Calculated properties

Within transition-state theory on r²SCAN+rVV10, HfCl4 adsorbed on a full inhibitor layer of butanal (bound by butanal → C4H7O* + H*; 3.8 per nm²) on clean C54-TiSi₂(001) (1.57 nm² supercell, gas pressure 10 Pa) (remark: not checked against measurements; the inhibitors move aside, over an unknown barrier; the slab has a lower form; with estimated vibrations) is found to have a log10(equilibrium coverage) of the molecularly adsorbed species at 250 °C, as a fraction of sites and with reactions neglected of -0.1.
Within r2SCAN, Ga-doped Si (Fd-3m, 3.9×10²⁰ cm⁻³, 0.781 at.% substitutional Ga) (regularly spaced neutral dopants, constrained to the pristine r2SCAN cell, no SO coupling) (remark: not checked against measurements) is found to have an εv − εF for the undoped host with a jellium background at matched hole concentration of 0.164 eV.
a free-standing (001) film of 6 cation layers cut from polar orthorhombic (Pca21) Hf0.5Zr0.5O2 (polar axis c, Hf and Zr in alternate planes, with 2 × (OH⁻ added on the positive face and H⁺ added on the negative face) per 26 Å² cell, faces named by its polarization as cut) was studied in r²SCAN on r²SCAN+rVV10 geometries (remark: not checked against measurements; the film left that phase as it relaxed, and what it became depends on the search), where its surface excess energy per unit area relative to the parent crystal and gaseous H₂O at 0 K, averaged over both sides equals 0.261 J/m2 and its E_rel w.r.t. monoclinic P21/c bulk and H₂O(g) at 0 K equals 127.0 meV per cation.
The reaction [C6H5N]H* + AlMe3 → [C6H5N]AlMe2* + CH4 (AlMe3 = trimethylaluminium) at a full inhibitor layer of aniline (bound by aniline + OH* → C6H6N* + H2O; 4.5 per nm²) on a-Al₂O₃ (7.2 OH/nm²) (1.11 nm² supercell) was studied in rev-vdW-DF2//r²SCAN+rVV10 (remark: not checked against measurements; one patch of a glass that a learned potential made; the slab has a lower form), where its transition-state energy relative to the separated reactants equals 1.75 eV, its activation barrier from the adsorbed state equals 2.13 eV, its ΔEr for forming the adsorbed products from the non-interacting reactants equals 0.67 eV and its overall reaction energy, separated reactants to separated products equals 0.15 eV.
He migration by the interstitial mechanism in 3C-SiC (space group F-43m) (path: the lowest for long-range travel, charge 0) was studied in PBEsol (remark: not checked against measurements), where its migration energy ΔEm equals 1.49 eV, its activation volume for migration (positive when the barrier increases with pressure) equals 1.8 Å³, its rate of change of the diffusion barrier with equibiaxial tensile strain in the (001) plane equals -32 meV/%, its smallest signed change in migration barrier per unit tensile strain over all orientations, uniaxial stress along [110] equals -56 meV/% and its highest change in migration barrier per unit tensile strain over all orientations, uniaxial stress along [110] equals 22 meV/%.
Within transition-state theory on rev-vdW-DF2//r²SCAN+rVV10, the reaction Hf(MeCp)2Me(OMe) → Hf(MeCp)2(OMe)* + Me* (Hf(MeCp)2Me(OMe) = methoxo(methyl)bis(methylcyclopentadienyl)hafnium) at a full inhibitor layer of butylphosphonic acid (bound by BuPO3H2 → PC4H10O3* + ½ H2; 5.4 per nm²) on bare Cu(111) (1.48 nm² cell, gas at 10 Pa) (remark: not checked against measurements; a product has no bond to the surface, and might desorb; a surface atom is drawn up, over an unknown barrier; from a constrained structure, not a true saddle; the inhibitors move aside, over an unknown barrier; the product can fall back, so it assumes a further step that takes 1 s; the top may be a constrained point on the way into the layer; with estimated vibrations) is found to have a log10 of net reaction events per site per second at 150 °C, disregarding competing reactions of -40.5, a log10 of net reaction events per site per second at 250 °C, disregarding competing reactions of -35.7 and a log10 of net reaction events per site per second at 350 °C, disregarding competing reactions of -32.4.
Within LAK ΔSCF on r²SCAN geometries, a metal with a share of the trapped electrons at an O vacancy (charge 0) in amorphous InGaZnO4 (remark: not checked against measurements; a learned potential made the glass; some sites may ionize in a larger cell; some sites include a lasting rearrangement of the glass) is found to have a mean shift in In 3d core-electron binding energy (ΔCEBE) across 50 sites where the atom is indium, measured from that element's average in the defect-free film of -0.35 eV, an In 3d CLS (min. of 50 In sites, site BE minus average In BE in the defect-free film) of -0.96 eV, a maximum ΔEB(In 3d) over 50 In-occupied sites, referenced to the mean for In in the defect-free film of 0.21 eV, a 1-standard-deviation spread of the In 3d XPS chemical shift over the 50 sites at which that atom is indium of 0.27 eV, an average In 3d binding energy shift of the 12 In atoms coordinated by 3 O, with respect to the In average in the defect-free film of -0.24 eV and an average In 3d binding energy shift of the 29 In atoms coordinated by 4 O, with respect to the In average in the defect-free film of -0.38 eV.
Within r²SCAN+rVV10, the etch step H2O2(g) → H2O (near the surface, with no covalent bond to it) + O (on the site's own Si and its neighbour Si), with the surface's Si-Si (the named bond) parted (the first reaction of H2O2 near the Si-Si dimer bond of (*Ge)(*Si)(*SiH)SiH; Ge in place of one of the site's Si neighbours) on Si(100)-(2×1) passivated with one H per dimer atom (two per dimer) (1.18 nm² surface cell) is found to have an O-O distance at the transition state, a bond that the reaction breaks of 1.72 Å and a ν_imag of the transition state (lower bound) of 389 cm^-1.